With DFT (r2SCAN), we obtain for YNi<sub>4</sub>Cd (F-43m, No. 216) (biaxially strained by -0.5% in the (001) plane) a theoretical VBM–CBM gap of 0.00 eV.
Calculations on AuIn2SnBi (P3m1) (+3% biaxial strain in the (0001) plane, other dimensions held) with HSE12s yield a theoretical VBM–CBM gap of 0.00 eV.
Calculations on orthorhombic CaCdTi4O8 (Amm2) (using the CaMgTi4O8 cell parameters) with DFT-PBEsol yield a theoretical VBM–CBM gap of 0.00 eV.
Calculations on C<sub>22</sub>H<sub>12</sub>S<sub>4</sub> (P-1, No. 2) (external pressure of 2 GPa) with SCC-DFTB+LJ (tight binding) yield a theoretical VBM–CBM gap of 1.62 eV.
With DFT (r2SCAN), we obtain for Rb<sub>2</sub>CuCrCl<sub>6</sub> (P-3m1, No. 164) (two-up, one-down spin sequence) a theoretical VBM–CBM gap of 0.68 eV.
Calculations on In<sub>2</sub>AlGaSe<sub>4</sub> (P1, No. 1) (biaxially strained by -1.6% in the (010) plane) with DFT-PBEsol yield a theoretical VBM–CBM gap of 0.31 eV.
With HSE06+D3, we obtain for COS (R3m, No. 160) a theoretical VBM–CBM gap of 6.18 eV.
Calculations on HfSe<sub>2</sub> (Pa-3, No. 205) with optPBE-vdW yield a theoretical VBM–CBM gap of 0.15 eV. As measured, HfSe2 (phase not stated) has a band gap of 1.13 eV (indirect, bulk).
With DFT-PBEsol, we obtain for C40 CrSi2 (P6222) (+1.5% biaxial strain in the (0001) plane) a theoretical VBM–CBM gap of 0.30 eV. In the lab, unstrained CrSi2 (P6222) shows a band gap of 0.3 eV (approximate value).
With LDA+SOC, we obtain for HfTe (P63/mmc) a theoretical VBM–CBM gap of 0.00 eV.
With optB88-vdW, we obtain for Hf<sub>3</sub>ZrIn<sub>2</sub>C<sub>2</sub> (P-3m1, No. 164) a theoretical VBM–CBM gap of 0.00 eV.
With DFT (r2SCAN), we obtain for TiV<sub>2</sub>Ta<sub>3</sub>Ge<sub>3</sub> (Amm2, No. 38) (strained +4.5% in shear between [001] and [100]) a theoretical VBM–CBM gap of 0.00 eV.
Calculations on Ta<sub>2</sub>Mo<sub>5</sub> (C2/m, No. 12) with PBEsol+DMFT yield a theoretical VBM–CBM gap of 0.00 eV.
With mBEEF, we obtain for tetragonal ZnCs2CdF6 (P4/mmm) (at a pressure of 3 GPa) a theoretical VBM–CBM gap of 4.48 eV.
Calculations on ScPb<sub>2</sub>TaO<sub>6</sub> (I4/m, No. 87) with mTASK yield a theoretical VBM–CBM gap of 3.85 eV.
Calculations on Sc<sub>5</sub>PSe<sub>4</sub> (I4/m, No. 87) (uniaxial ε_[100] = +1.6%, ε<sub>⊥</sub> = 0) with DFT (r2SCAN) yield a theoretical VBM–CBM gap of 0.00 eV.